Simulation summary

(Sb, Li) co-doped anatase TiO2 (3 Sb_Ti + 1 Li_Ti in 16 f.u.), most stable ordering identified (C2), optimized at zero stress, undistorted anatase axes labeled so that a ≤ b, single-domain state at 0 K and fixed strain / PBEsol (remark: the same calculation in r2SCAN+rVV10 missed its lab check) / permittivity between fields of ±1 MV/cm (along b): 40.2 / polarization induced by 1 MV/cm (along b, in the stiffer sense): 3.45 μC/cm² / energy density stored at 1 MV/cm (along b, in the stiffer sense): 1.70 J/cm³ / polarization induced by 1 MV/cm (along b, in the softer sense): 3.49 μC/cm² / energy density stored at 1 MV/cm (along b, in the softer sense): 1.72 J/cm³
aqueous conversion of [Zr(C2H3O2)(OH)(H2O)5]²⁺ (dodecahedral, singlet, ligand bound by 2 carboxyl O) to [Zr(C2H3O2)(OH)(H2O)6]²⁺ (square antiprismatic, singlet, ligand bound by 1 carboxyl O), balanced by liquid water; ligand, in any protonation state: acetate / ωB97M-V/SMD//B3LYP-D4 with 12 explicit outer waters and a learned potential's vibrations (remark: not checked against measurements; unsure by about 10 kJ/mol) / standard Gibbs energy change at 25 °C: 14.0 kJ/mol
CH2OH on CH3-precovered Ru(0001) (5.9 CH3/nm²), 1.02 nm² surface supercell / rev-vdW-DF2 / net Bader charge on the adsorbate: -0.28 e / work function change on adsorption: 0.12 eV / highest harmonic wavenumber of the adsorbate: 3553 cm-1
GaAs(110) with OH singly bound to each top Ga and H singly bound to each top As, etch step *Ga + *AsH2 + HBr(g) → *Ga-Br + AsH3(g) (HBr turning AsH2 into AsH3; once the site has reacted with 1 HBr), surface unit cell of 1.35 nm² / RPBE//r2SCAN+rVV10 (remark: not checked against measurements; the surface is metastable, as it has a lower form) / reaction energy (from the separated reactants to the separated products): -0.53 eV
*Ta(CH3)NCl2 + *H → *TaNCl2 + *CH4 step over N-terminated ε-phase TaN(10-11) / rev-vdW-DF2 / Ta-C distance in the transition state (breaking bond): 3.50 Å / C-H distance in the transition state (forming bond): 1.49 Å / magnitude of the transition state's imaginary frequency (rigid slab): 1046 cm-1 / net Bader charge on the adsorbate in the transition state: -0.91 e / zero-point correction to the forward barrier: 0.00 eV
W/o-ZrO2/W stack in short circuit ((001)-oriented Pca2_1 film, (110)-oriented metal), 8 cation planes thick, bcc W strained to fit the film, abrupt single-domain model, polarization counted from cubic fluorite, with 1/2 H added for each outermost cation at its top interface, polarized away from the top interface / RPBE on r2SCAN+rVV10 geometries (remark: not checked against measurements; includes any change in the interface's reconstruction) / energy change from the stoichiometric interface (relative to H2 at 0 K, uncorrected): -0.24 eV per H added
monoclinic HfO2 (P21/c), N on O's site next to Zr on Hf's site, charge 0, spin 1/2, on the O site with 3 Hf at a mean 2.08 Å, about C1 symmetry, nucleus: O with 3 Hf at 2.04 to 2.14 Å, 2.8 Å from the atom with the most spin / r2SCAN on HSE06 geometries (remark: this charge is never the stable one; in a test radical the isotropic part was over 25% off the all-electron value) / isotropic ¹⁷O hyperfine coupling a: -10.8 MHz / axial ¹⁷O hyperfine coupling b (A∥ = a + 2b): -6.03 MHz
α-Al2O3, complex of a F substitutional on O and a C substitutional on O (F(O)–C(O)), global-minimum configuration found for each charge state / HSE06 (remark: not checked against measurements) / relaxation volume (charge 0): 7.7 Å³
rutile TiO2 (P42/mnm, no. 136), Ir substitutional on Ti (Ir(Ti)), charge +3, spin 1, about D2h symmetry, nucleus: O with 1 Ir at 1.88 Å and 2 Ti at 2.09 Å, 1.88 Å from the atom with the most spin, mean of 4 alike / PBEsol on HSE06 geometries (remark: the ground state is unsure) / isotropic ¹⁷O hyperfine coupling a: -2.92 MHz / axial ¹⁷O hyperfine coupling b (A∥ = a + 2b): 8.02 MHz / quadrupole coupling eQVzz/h of ¹⁷O: -3.04 MHz / net spin on the atom (in its Voronoi cell): 0.203 electrons
Pd migration along the Ti-terminated Rh(111)/TiN(111) coincidence interface, 16:13 coincidence cell, rotation angle 13.9°, TiN strained by -0.4% and -0.4% / PBEsol (remark: the same calculation in r2SCAN missed its lab check; an idealized interface) / energy of the substitutional Pd above the most stable state of Pd there: 0.00 eV
amorphous Ga-Zn oxide (Ga:Zn = 1:1), Ga atom (bonded to 5 O; 2.94 Å from the defect) at interstitial H (charge -1; as a hydroxyl; nearest metals Zn at 2.3 Å, Zn at 2.4 Å, Ga at 2.6 Å, Zn at 2.9 Å and Ga at 2.9 Å) / r2SCAN (remark: such values missed their lab check; a learned potential made the glass; metals trap two of the electrons; includes a lasting rearrangement of the glass) / quadrupole coupling C_Q of ⁷¹Ga: 14.7 MHz / field-gradient asymmetry η: 0.76
SiH2Cl2(ad) → SiHCl2(ad) + H(ad) on RuSi(110) (CsCl prototype, Ru/Si-terminated) with Ru precoverage 16.5 nm⁻², 0.97 nm² surface supercell / r2SCAN+rVV10//rev-vdW-DF2 (remark: the same calculation in rev-vdW-DF2 missed its lab check on clean surfaces' barriers; the program warned about an electronic state; an adsorbed state may be short-lived; it may split as it lands; the surface itself rearranges; no saddle was found on the path; further bonds break past the saddle) / energy of the proposed path's top above the adsorbed reactant: 0.12 eV
thermal ALD of CuAl on Al/Cu-terminated η2-CuAl(001) (axes b < c < a) from [CuI]3, then Al(C2H5)3, doses: 10 Pa for 2 s then 100 Pa for 10 s, with 5 s purges / a mean-field microkinetic model on RPBE//rev-vdW-DF2 (worse than guessing on published processes) (remark: this model missed its lab check; growth may be false or begin too cold, as the functionals may put it too far downhill; growth from the precursor alone may be false; self-limited growth, off the film's composition; the amount may depend on the film's assumed reach) / net Al growth per cycle (200 °C): 1.4 atoms/nm² / net Cu growth per cycle (200 °C): 8.9 atoms/nm²
amorphous Ga-Zn oxide (Ga:Zn = 2:1), Ga atom (bonded to 4 O; 3.28 Å from the defect) at an O vacancy with one H 3.6 Å away (charge -1; as H on metal; the missing O was bonded to 2 Ga and 1 Zn; the metals nearest to the vacant site are Ga at 1.5 Å, Ga at 1.6 Å, Zn at 2.1 Å, Ga at 3.2 Å and Ga at 3.2 Å) / r2SCAN (remark: not checked against measurements; a learned potential made the glass; metals trap two of the electrons; includes a lasting rearrangement of the glass; without the cell's charged background, about 0.2 eV higher per unit of positive charge; with the core hole its sign may differ) / initial-state Ga 1s binding-energy shift (relative to its element's mean in the defect-free film): -0.13 eV / initial-state Ga 1s binding-energy shift (relative to the same atom without the defect): 0.01 eV
surface reaction Ti(CH3)Cl3* → Ti(CH3)Cl2* + Cl* on aluminum-terminated Al3Ti(110) precovered with 7.1 CH3/nm², 1.4 nm² surface supercell / harmonic transition-state theory on RPBE//rev-vdW-DF2 (remark: an adsorbed state may be short-lived; the layer has a lower arrangement that the search missed; the surface itself rearranges; the layer rearranges into a higher form than its reference, and a lower one may exist; the search may have missed a lower arrangement of the layer; the layer is metastable; a lower path may have been missed; only an estimate, as no saddle converged; may be too fast, as any rise to the separated fragments isn't counted; the reactant is unbound in this method, so this means little) / log10 of the forward rate constant in s⁻¹ (200 °C): -21.9 / log10 of the forward rate constant in s⁻¹ (300 °C): -16.1 / log10 of the forward rate constant in s⁻¹ (400 °C): -12.0
the gas-phase protolysis Ru(Me-amd)2(CO)2 + H2O2 → Ru(Me-amd)(OOH)(CO)2 + HMe-amd, HMe-amd: N,N'-dimethylacetamidine, Me-amd: N,N'-dimethylacetamidinate / ωB97X-D3(BJ) / Ru-O distance (new bond in the first product): 2.02 Å / Ru-O Mayer bond order (new bond in the first product): 0.95 / Hirshfeld charge on the Ru in the first product: 0.42 e / H-N distance (new bond in the second product): 1.00 Å / H-N Mayer bond order (new bond in the second product): 0.97